{"formula": "gaseous V(NMe2)3", "case": "name: tris(dimethylamido)vanadium", "xc": "ωB97M-V//ωB97X-D3(BJ)", "V 3d character of the excess-electron orbital in the relaxed anion [%]": 76, "V 4s character of the excess-electron orbital in the relaxed anion [%]": 20, "RMS radius of the excess-electron orbital in the relaxed anion [Å]": 1.4}
{"formula": "Mo₂GaC MAX phase", "case": "relaxed using the r2SCAN functional", "xc": "LAK", "ρλ along the a axis at constant λ [×10⁻¹⁶ Ω m²]": 7.81, "(ρ₀λ)_c, constant mean free path [×10⁻¹⁶ Ω m²]": 17.8, "product of bulk resistivity and electron mean free path ρ0λ (constant λ, conductivity averaged over directions) [×10⁻¹⁶ Ω m²]": 9.61}
{"formula": "O vacancy in the vicinity of the a-Al₂O₃/a-HfO₂ interface", "case": "interface 2, depth 4.2 Å into a-Al₂O₃, first shell of 3 Al, Fermi energy at the a-HfO₂ VBM, molecular O₂ as reference", "xc": "DFT-r2SCAN", "remark": "one site in one model; a nearby site is lower; a lower state of another sort isn't counted; a lower structure may be missing; not checked against measurements", "formation energy, charge state +2 [eV]": 0.82}
{"formula": "bare TiN(100)", "case": "C atom (bonded to H, 2 C and Pt) of intact adsorbed Pt(MeCp)Me3, coverage 0.86 per nm²", "xc": "RPBE ΔSCF on r²SCAN+rVV10 geometries", "remark": "its lab check passed, but had no case like this; partly dissociated, with a bond stretched by over 18%", "binding energy of the C 1s photoemission line (zero at the Fermi level, calibrated using one measured line) [eV]": 284.35}
{"formula": "splitting of a free WH₂Cl₄ molecule into neutral WH₂Cl₃ and Cl fragments", "xc": "PBE0-D3(BJ)//ωB97X-D3(BJ)", "remark": "not checked against measurements; a structure keeps a stray imaginary mode", "BDE at 0 K [eV]": 2.73}
{"formula": "a-InGaZnO₄ obtained at a quenching rate of 270 K ps⁻¹", "case": "O atom (bonded to 1 In, 1 Ga and 1 Zn at 1.91 to 2.05 Å), sample 8, generated by quenching, no defect introduced", "xc": "HSE06 on r²SCAN geometries", "remark": "such values missed their lab check; a learned potential made the glass", "C_Q(¹⁷O) [MHz]": 5.16}
{"formula": "the gas-phase reaction GaCp → Ga + Cp", "xc": "r²SCAN-D4//PBE0-D3(BJ)", "remark": "not checked against measurements", "bond dissociation enthalpy at 298 K [kJ mol⁻¹]": 347.4}
{"formula": "a-SiO₂ functionalized with OH at 4.1 groups/nm²", "case": "Si atom (in C6H16NSi; bonded to 2 H and N, and to O of the surface) of reacted SiH3(NiPr2) (split into C6H16NSi (on O) and H (on Si)), coverage 0.69 × 10¹⁴ cm⁻²", "xc": "HSE06 ΔSCF on r²SCAN+rVV10 geometries", "remark": "not checked against measurements; one small patch, and a learned potential made the glass; the surface is metastable, as it has a lower form; other products may be lower", "Si 2p3/2 core-electron binding energy shift (ΔCEBE) relative to Si attached to 3 H and N in an isolated SiH₃(NiPr₂) molecule [eV]": 1.12}
{"formula": "a-InZnO (In:Zn = 1:1)", "case": "O atom (bonded to 2 In and 2 Zn; 3.89 Å from the defect) at interstitial H (charge +1; as a hydroxyl; nearest metals Zn at 2.5 Å, Zn at 2.6 Å, Zn at 2.6 Å, Zn at 2.7 Å and Zn at 2.7 Å)", "xc": "DFT-r2SCAN", "remark": "such values missed their lab check; a learned potential made the glass; the structure isn't a minimum in HSE06; includes a lasting rearrangement of the glass", "C_Q(¹⁷O) [MHz]": 1.74, "EFG tensor asymmetry": 0.58}
{"formula": "gaseous NHF", "case": "name: fluorohydridonitrogen", "xc": "CCSD(T)//ωB97X-D3(BJ)", "remark": "not checked against measurements", "VEA [eV]": 0.47, "adiabatic EA with the anion optimized to a complex of weakly interacting fragments [eV]": 1.30, "VDE (fragmented anion, loosely held together) [eV]": 4.20}
{"formula": "gas-phase reaction Si(CH3)3(NHSi(CH3)3) + SiH(OSiH3)3 → Si(CH3)3(Si(OSiH3)3) + Si(CH3)3(NH2)", "case": "second reactant: a molecular model of a hydride; surface modeled: silica", "xc": "ωB97M-V//ωB97X-D3(BJ)", "remark": "not checked against measurements", "enthalpic barrier at 298 K from infinitely separated reactants along the singlet reaction path [kJ mol⁻¹]": 215.5}
{"formula": "diamond cubic Si", "sg": "Fd-3m", "case": "vacancy of Si next to interstitial Li, charge +1, spin 1, about Cs symmetry, nucleus: Si with 4 Si at 2.36 to 2.38 Å, 6.86 Å from the atom with the most spin", "xc": "DD-PBE0 on HSE06 geometries", "remark": "the isotropic part lacks core polarization", "A_iso(²⁹Si) [MHz]": -8.82, "anisotropic HF interaction constant b for ²⁹Si (defined by A∥ = a + 2b) [MHz]": -2.32}
{"formula": "the gas-phase reaction PdCp2 → PdCp + Cp", "xc": "ωB97M(2)//PBE0-D3(BJ)", "remark": "not checked against measurements; a ground state's spin is unsure; a structure keeps a stray imaginary mode", "bond dissociation enthalpy at 298 K [kJ mol⁻¹]": 264.6}
{"formula": "polar orthorhombic (Pca21) HfO2 with Yb on 6.25% of the cation sites and compensating vacancies on 1.56% of the O sites", "case": "stress-free, one quasi-random Hf30Yb2O63 cell, uniform polarization reversal through the tetragonal structure", "xc": "r²SCAN+rVV10", "remark": "the tetragonal structure is distorted", "average displacement of the anions with respect to the cations [Å]": 0.540, "effective charge of an anion over its travel [e]": -1.95}
{"formula": "Hf₀.₅Zr₀.₅O₂ (Pca2₁)", "case": "(001) epitaxial film, biaxial strain of -1%, alloy modelled by one Hf₁₆Zr₁₆O₆₄ SQS, spatially uniform switching via a tetragonal structure", "xc": "HSE06 on r²SCAN+rVV10 geometries", "calculated bandgap energy (at the transition state) [eV]": 6.05}
{"formula": "monoclinic HfO₂", "sg": "P2₁/c", "case": "substitutional phosphorus impurity at the hafnium site (P_Hf), overall spin moment 0 μB when the defect charge is +1, 1 μB when it is 0, metastable arrangement when it is 0", "xc": "DD-r²SCAN", "remark": "one charge is never the lowest (negative U); such values missed their lab check", "relaxation energy in charge state +1, from the equilibrium geometry of charge state 0 [eV]": 1.37, "Huang-Rhys parameter for charge state +1, from the relaxed geometry of charge state 0": 44, "1D effective phonon energy ħΩ, charge +1, +1/0 CCD [meV]": 27, "1D effective phonon energy ħΩ, charge 0, +1/0 CCD [meV]": 26}